DFT results

[M05] Cu2TeBr6 (R-3), +1.2% uniaxial strain along [1-100]: calculated Eg (direct) = 3.642 eV
[evGW@r2SCAN] AlAsHNa (P63mc, #186), -1% [11-20] uniaxial strain: calculated electronic band gap = 3.40 eV